First-principles data

formula; functional; remark; rate per path of hopping on the terrace (25 °C) [s⁻¹]; rate per path of hopping on the terrace (100 °C) [s⁻¹]; rate per path of hopping on the terrace (250 °C) [s⁻¹]; rate per path of hopping on the terrace (400 °C) [s⁻¹]
adsorbed Au monomer at a type-B step (triangular microfacet) on Cu(111); transition-state theory on RPBE with r2SCAN+rVV10's prefactor; "the same calculation in r2SCAN+rVV10 missed its lab check on barriers; only a scale, as the barrier is under 3 kT"; 1.1e+11; 1.8e+11; 3e+11; 4.1e+11